When Mn3VC (Pm-3m) is calculated with r²SCAN, the energy of formation is -0.1 eV per atom.

When Cr4Sb2P3 (Pm) is calculated with r²SCAN+rVV10, the density is 5.90 g/cm³, the energy above competing phases is 37 meV/atom, the cohesive energy is 3.85 eV/atom and the states at Fermi level is 0.22 per eV per atom.

When Ni13Mn3Er4B4 (Amm2) is calculated with LDA, the gain of a non-collinear order over the lowest collinear one is 18.3 meV per magnetic atom, the gain of a non-collinear order with the crystal held is 17.6 meV per magnetic atom, the gain of a non-coplanar order over the lowest flat or collinear one is 0.0 meV per magnetic atom, the gain of the lowest order found, collinear or not, over the try's own is 36.9 meV per magnetic atom, the angle between the nearest spins that lie on no one line is 120 ° and the lead of the lowest order, collinear or not, over parallel spins is 160 meV per magnetic atom.

We ran r²SCAN on LuInF6 (Fm-3m) and found that its bulk modulus is 91 GPa.

When Ag2InAlTe4 (I-4) (light: sun, lifetime: 1, gap: HSE06, bands: semilocal) is calculated with AMSET (on r²SCAN's bands), the mobility of electrons in the cell is 785.2 cm²/(V s) and the mobility of holes in the cell is 76.0 cm²/(V s).

When A-type yttrium(III) oxide is calculated with DD-r²SCANH with spin-orbit coupling, the excess of the least direct gap over the band gap by DD-r2SCANH is 0.38 eV.

We ran r²SCAN on Ta3O(0001) (R-3c) and found that its work function is 4.7 eV.

When LiCaFeN2 (P21/c) is calculated with r²SCAN, the energy of formation is -0.8 eV per atom.